Calculated properties

We ran HSE on Bi2 Br1 O4 Tm1 (space group P4/mmm) and found that its density of electronic states g(E) within roughly 0.2 eV on either side of the Fermi level is 0.381 states/eV per atom, its spin polarization around the Fermi energy is -100 % and its largest on-site spin moment is 1.945 μB. When Nb2 S3 Se1 (space group Pm) is calculated with r2SCAN+D3(BJ), the density of electronic states g(E) within roughly 0.2 eV on either side of the Fermi level is 0.760 states/eV per atom. We ran r²SCAN on Pb3 Pt2 Se2 Te3 (space group R3m) and found that its density of electronic states g(E) within roughly 0.2 eV on either side of the Fermi level is 0.339 states/eV per atom. When Al3 Cu1 Pt1 Ti1 (space group Pmm2) is calculated with HSE, the density of electronic states g(E) within roughly 0.2 eV on either side of the Fermi level is 0.340 states/eV per atom. When Ca1 O6 Pt1 Rh1 (space group P312) is calculated with r2SCAN+rVV10, the density of electronic states g(E) within roughly 0.2 eV on either side of the Fermi level is 0.211 states/eV per atom, the spin polarization around the Fermi energy is -85.35 % and the largest on-site spin moment is 0.976 μB. When CoNiCuSn2 (space group P3m1) (-1% biaxial strain in the (11-20) plane) is calculated with GGA-PBEsol, the density of electronic states g(E) within roughly 0.2 eV on either side of the Fermi level is 0.561 states/eV per atom, the energy relative to the unstrained structure is 2.338 meV/atom and the mean biaxial stress (tension positive) is -2.500 GPa. We ran WC on Sn1 Zr3 (space group P63/mmc) and found that its density of electronic states g(E) within roughly 0.2 eV on either side of the Fermi level is 0.864 states/eV per atom. When ZrCu2In (space group Fm-3m) (at 6 GPa) is calculated with GGA-PBEsol, the density of electronic states g(E) within roughly 0.2 eV on either side of the Fermi level is 0.316 states/eV per atom, the ⟨vF⟩ is 7.082 10⁵ m/s, the G_Hill is 64.32 GPa, the E_VRH is 170.2 GPa, the C11 is 211.0 GPa and the C12 is 134.7 GPa. We ran r²SCAN on C4 Hf1 Nb1 Ti2 (space group Cmmm) and found that its density of electronic states g(E) within roughly 0.2 eV on either side of the Fermi level is 0.227 states/eV per atom. When Al1 Ba1 Ca2 (space group P4/mmm) is calculated with r²SCAN, the density of electronic states g(E) within roughly 0.2 eV on either side of the Fermi level is 1.048 states/eV per atom, the ⟨vF⟩ is 3.485 10⁵ m/s, the directionally averaged bare plasma frequency is 3.749 eV, the bare in-plane plasma frequency ωp,ab is 3.877 eV, the ħω_p,c is 3.481 eV and the product of resistivity and electron mean free path, averaged over directions is 15.69 10⁻¹⁶ Ω m². When NiIn (space group P6/mmm) (on the lattice of CuIn) is calculated with HSE, the density of electronic states g(E) within roughly 0.2 eV on either side of the Fermi level is 0.379 states/eV per atom, the spin polarization around the Fermi energy is 15.02 % and the largest on-site spin moment is 0.111 μB. We ran WC on Nb1 Pt2 (space group Immm) (biaxially strained by +1.6% in the (001) plane) and found that its density of electronic states g(E) within roughly 0.2 eV on either side of the Fermi level is 0.597 states/eV per atom and its ⟨vF⟩ is 5.781 10⁵ m/s. When Cu2 Ga1 Zr1 (space group Fm-3m) (-2.25% [111] uniaxial strain, lateral dimensions fixed) is calculated with GGA-PBEsol, the density of electronic states g(E) within roughly 0.2 eV on either side of the Fermi level is 0.292 states/eV per atom, the ⟨vF⟩ is 7.489 10⁵ m/s, the energy relative to the unstrained structure is 5.613 meV/atom and the tension-positive uniaxial stress is -5.870 GPa. We ran r²SCAN on Mo1 Zn4 (space group Im-3m) and found that its density of electronic states g(E) within roughly 0.2 eV on either side of the Fermi level is 0.541 states/eV per atom, its spin polarization around the Fermi energy is -40.40 % and its largest on-site spin moment is 1.411 μB. We ran LDA on Ag1 Nb1 (space group P4/nmm) and found that its density of electronic states g(E) within roughly 0.2 eV on either side of the Fermi level is 0.728 states/eV per atom. When F6 Mn1 V1 (space group R-3) is calculated with BLYP, the density of electronic states g(E) within roughly 0.2 eV on either side of the Fermi level is 0.836 states/eV per atom, the spin polarization around the Fermi energy is 100 % and the largest on-site spin moment is 4.272 μB.